Simulation summary

* SiC [P63mc], cleavage on the (01-12) plane, 4H polytype, a corrugated cut whose sides interlock by 0.10 Å, with C outermost on one side and Si on the other: r²SCAN (remark: may depend on the slab's thickness) maximum atomic moment m_max in the large-separation limit of rigid cleavage 0.89 Bohr magnetons
* NbP [I41md], suspended 1.21 nm diameter [100]-oriented nanowire, modeled as a periodic Nb12P12 cell of 24 atoms: r²SCAN (remark: magnetic here, unlike the bulk, perhaps spuriously; functionals differ widely on its moments; another spin state competes) max. site magnetic moment 1.15 Bohr magnetons, minimum atomic magnetic moment m_min (negative when opposite to the largest moment) -0.80 Bohr magnetons, Σμ_i over all atoms in the 24-atom cell 0.07 Bohr magnetons
* Co [P63/mmc], decohesion at a (0001) layer of gold atoms substituting for cobalt, 1 Au per 4 primitive in-plane unit cells (planar density 4.78 × 10¹⁴ cm⁻²), electrically neutral cell, fracture plane between layers initially 1.98 Å apart: GGA-PBEsol maximum atomic moment m_max at a rigid cleavage opening of 0.25 Å 1.71 Bohr magnetons, maximum atomic moment m_max at a rigid cleavage opening of 0.45 Å 1.74 Bohr magnetons, maximum atomic moment m_max at a rigid cleavage opening of 0.51 Å 1.74 Bohr magnetons, maximum atomic moment m_max at a rigid cleavage opening of 0.65 Å 1.75 Bohr magnetons, maximum atomic moment m_max at a rigid cleavage opening of 0.9 Å 1.76 Bohr magnetons, maximum atomic moment m_max at a rigid cleavage opening of 1.4 Å 1.77 Bohr magnetons
* NbAs [I41md], self-supporting film (orientation (112), thickness 1.81 nm), 16 atomic planes, top and bottom surfaces differ, upper one terminated by Nb: RPBE on rescaled r2SCAN geometries (remark: functionals differ widely on its moments) max. site magnetic moment 0.71 Bohr magnetons, minimum atomic magnetic moment m_min (negative when opposite to the largest moment) -0.02 Bohr magnetons, Σμ_i over all atoms in the 32-atom cell 1.42 Bohr magnetons
* Cu [Fm-3m], cleavage through a sheet of Ru on Cu sites in the (111) plane, 6.03 Ru per nm² or 1 per 3 primitive cells of the plane, neutral cell, cut between atomic planes 2.06 Å apart: r²SCAN maximum atomic moment m_max in the large-separation limit of rigid cleavage 1.34 Bohr magnetons
* AlN [F-43m], cleavage fracture on (100) planes, complementary N- and Al-terminated surfaces, initial interplanar distance 1.09 Å at the cleavage plane: r²SCAN maximum atomic moment m_max at a rigid cleavage opening of 1.05 Å 0.23 Bohr magnetons, maximum atomic moment m_max at a rigid cleavage opening of 1.4 Å 0.58 Bohr magnetons, maximum atomic moment m_max at a rigid cleavage opening of 1.9 Å 0.85 Bohr magnetons, maximum atomic moment m_max at a rigid cleavage opening of 2.6 Å 0.89 Bohr magnetons, maximum atomic moment m_max at a rigid cleavage opening of 3.6 Å 0.92 Bohr magnetons
* Rh [Fm-3m], suspended 1.67 nm diameter [110]-oriented nanowire, 43-atom repeat unit: RPBE on rescaled r2SCAN geometries (remark: functionals differ widely on its moments) max. site magnetic moment 0.00 Bohr magnetons
* Ru [P63/mmc], decohesion at a (0001) layer of gallium atoms substituting for ruthenium, 1 Ga per 4 primitive in-plane unit cells (planar density 3.95 × 10¹⁴ cm⁻²), electrically neutral cell, fracture plane between layers initially 2.13 Å apart: r²SCAN (remark: r2SCAN probably overstates the clean faces' magnetism) maximum atomic moment m_max in the large-separation limit of rigid cleavage 0.65 Bohr magnetons
* TaC [Fm-3m], suspended 1.27 nm diameter [110]-oriented nanowire, modeled as a periodic Ta18C18 cell of 36 atoms: PBEsol on rescaled r2SCAN geometries (remark: functionals differ widely on its moments; its moments gain little, and may vanish with more k-points) max. site magnetic moment 0.00 Bohr magnetons
* AlRh [Pm-3m], suspended 1.2 nm diameter [110]-oriented nanowire, modeled as a periodic Al18Rh18 cell of 36 atoms: r²SCAN (remark: magnetic here, unlike the bulk, perhaps spuriously; another spin state competes) max. site magnetic moment 0.12 Bohr magnetons, minimum atomic magnetic moment m_min (negative when opposite to the largest moment) 0.00 Bohr magnetons, Σμ_i over all atoms in the 36-atom cell 0.74 Bohr magnetons
* OsSi [Pm-3m], free-standing 1.91 nm thick (100) film, 13 atomic layers, both faces Si-terminated: RPBE on rescaled r2SCAN geometries (remark: functionals differ widely on its moments) max. site magnetic moment 0.00 Bohr magnetons
* CoSi [P213], self-supporting film (orientation (110), thickness 0.62 nm), N = 12 layers, Si-terminated both sides, cleaved 0.58 Å above the next mixed Co/Si layer, F coverage 3.7 nm⁻² (ordered, top face only): PBEsol on rescaled r2SCAN geometries (remark: functionals differ widely on its moments) max. site magnetic moment 0.37 Bohr magnetons, minimum atomic magnetic moment m_min (negative when opposite to the largest moment) -0.02 Bohr magnetons, Σμ_i over all atoms in the 17-atom cell 0.73 Bohr magnetons